r²SCAN run on C interstitial at a (011) twin boundary in C54-phase TiSi₂, solute density 0.88 per nm², axis labels chosen so that a < b < c (remark: not checked against measurements) finished: segregation energy relative to the equivalent site in bulk TiSi₂ (negative if bound), most stable site = -0.14 eV